Cu2CdSiSe3S [Cm]
functional: r2SCAN meta-GGA
aa component of the lattice thermal conductivity tensor at room temperature (BTE with r2SCAN force constants): 3.51 W/mK
lattice contribution to the thermal conductivity along b at room temperature (Boltzmann transport, r2SCAN meta-GGA): 3.37 W/mK
phonon thermal conductivity along the c axis at room temperature from r2SCAN Boltzmann transport calculations: 3.15 W/mK
thermal-conductivity-weighted median phonon mean free path at room temperature from r2SCAN BTE calculations: 144.3 nm
directionally averaged lattice thermal conductivity κl at room temperature for a monoisotopic composition (Peierls–Boltzmann equation, r2SCAN): 3.30 W/mK
four-phonon contribution to the total scattering rate of heat-carrying phonons at room temperature (BTE, r2SCAN): 13.4 %

Li2SnS3 [Cc]
functional: r2SCAN meta-GGA
aa component of the lattice thermal conductivity tensor at room temperature (BTE with r2SCAN force constants): 5.50 W/mK
lattice contribution to the thermal conductivity along b at room temperature (Boltzmann transport, r2SCAN meta-GGA): 4.98 W/mK
phonon thermal conductivity along the c axis at room temperature from r2SCAN Boltzmann transport calculations: 8.08 W/mK
thermal-conductivity-weighted median phonon mean free path at room temperature from r2SCAN BTE calculations: 84.7 nm
directionally averaged lattice thermal conductivity κl at room temperature for a monoisotopic composition (Peierls–Boltzmann equation, r2SCAN): 6.02 W/mK
four-phonon contribution to the total scattering rate of heat-carrying phonons at room temperature (BTE, r2SCAN): 12.4 %

spinel Mg2GeO4
functional: r2SCAN meta-GGA
aa component of the lattice thermal conductivity tensor at room temperature (BTE with r2SCAN force constants): 34.25 W/mK
lattice contribution to the thermal conductivity along b at room temperature (Boltzmann transport, r2SCAN meta-GGA): 34.25 W/mK
phonon thermal conductivity along the c axis at room temperature from r2SCAN Boltzmann transport calculations: 34.25 W/mK
thermal-conductivity-weighted median phonon mean free path at room temperature from r2SCAN BTE calculations: 116.6 nm
directionally averaged lattice thermal conductivity κl at room temperature for a monoisotopic composition (Peierls–Boltzmann equation, r2SCAN): 35.78 W/mK
four-phonon contribution to the total scattering rate of heat-carrying phonons at room temperature (BTE, r2SCAN): 3.0 %

zinc-blende BeS
functional: r2SCAN meta-GGA
aa component of the lattice thermal conductivity tensor at room temperature (BTE with r2SCAN force constants): 149.78 W/mK
lattice contribution to the thermal conductivity along b at room temperature (Boltzmann transport, r2SCAN meta-GGA): 149.78 W/mK
phonon thermal conductivity along the c axis at room temperature from r2SCAN Boltzmann transport calculations: 149.78 W/mK
thermal-conductivity-weighted median phonon mean free path at room temperature from r2SCAN BTE calculations: 153.5 nm
directionally averaged lattice thermal conductivity κl at room temperature for a monoisotopic composition (Peierls–Boltzmann equation, r2SCAN): 162.37 W/mK
four-phonon contribution to the total scattering rate of heat-carrying phonons at room temperature (BTE, r2SCAN): 5.2 %

ZrTiInN [P-3m1]
functional: r2SCAN meta-GGA
remark: without scattering by electrons; metallic, and in good metals electrons carry most of the heat; the lattice part leaves out scattering by electrons, so may be too high
aa component of the lattice thermal conductivity tensor at room temperature (BTE with r2SCAN force constants): 17.66 W/mK
lattice contribution to the thermal conductivity along b at room temperature (Boltzmann transport, r2SCAN meta-GGA): 17.66 W/mK
phonon thermal conductivity along the c axis at room temperature from r2SCAN Boltzmann transport calculations: 6.45 W/mK
directionally averaged lattice thermal conductivity κl at room temperature for a monoisotopic composition (Peierls–Boltzmann equation, r2SCAN): 14.95 W/mK
largest eigenvalue of κ_lat (r2SCAN, phonon BTE, T = 300 K): 17.66 W/mK

GaAl3P4 [P-43m]
functional: r2SCAN meta-GGA
aa component of the lattice thermal conductivity tensor at room temperature (BTE with r2SCAN force constants): 48.99 W/mK
lattice contribution to the thermal conductivity along b at room temperature (Boltzmann transport, r2SCAN meta-GGA): 48.99 W/mK
phonon thermal conductivity along the c axis at room temperature from r2SCAN Boltzmann transport calculations: 48.99 W/mK
thermal-conductivity-weighted median phonon mean free path at room temperature from r2SCAN BTE calculations: 226.9 nm
directionally averaged lattice thermal conductivity κl at room temperature for a monoisotopic composition (Peierls–Boltzmann equation, r2SCAN): 50.29 W/mK
four-phonon contribution to the total scattering rate of heat-carrying phonons at room temperature (BTE, r2SCAN): 5.9 %

NaZn2GaTe4 [I-42m]
functional: r2SCAN meta-GGA
aa component of the lattice thermal conductivity tensor at room temperature (BTE with r2SCAN force constants): 2.19 W/mK
lattice contribution to the thermal conductivity along b at room temperature (Boltzmann transport, r2SCAN meta-GGA): 2.19 W/mK
phonon thermal conductivity along the c axis at room temperature from r2SCAN Boltzmann transport calculations: 1.90 W/mK
thermal-conductivity-weighted median phonon mean free path at room temperature from r2SCAN BTE calculations: 22.0 nm
directionally averaged lattice thermal conductivity κl at room temperature for a monoisotopic composition (Peierls–Boltzmann equation, r2SCAN): 2.12 W/mK
four-phonon contribution to the total scattering rate of heat-carrying phonons at room temperature (BTE, r2SCAN): 19.4 %

Li2ZnSiS4 [Pc]
functional: r2SCAN meta-GGA
aa component of the lattice thermal conductivity tensor at room temperature (BTE with r2SCAN force constants): 8.08 W/mK
lattice contribution to the thermal conductivity along b at room temperature (Boltzmann transport, r2SCAN meta-GGA): 7.30 W/mK
phonon thermal conductivity along the c axis at room temperature from r2SCAN Boltzmann transport calculations: 7.32 W/mK
thermal-conductivity-weighted median phonon mean free path at room temperature from r2SCAN BTE calculations: 128.6 nm
directionally averaged lattice thermal conductivity κl at room temperature for a monoisotopic composition (Peierls–Boltzmann equation, r2SCAN): 7.51 W/mK
four-phonon contribution to the total scattering rate of heat-carrying phonons at room temperature (BTE, r2SCAN): 8.8 %